Calculated properties

compound & system & functional & remark & E$_{seg}$ relative to the most stable site in bulk Ru (negative if bound) [eV] \\
\hline
interstitial O at the asymmetric 70° grain boundary (10 -6 -4 1)/(8 -6 -2 -9) in hcp Ru & site ranked 1 of 137 from the most stable by a learned potential, 0.99 solute atoms per nm² & r2SCAN & not checked against measurements & -2.60 \\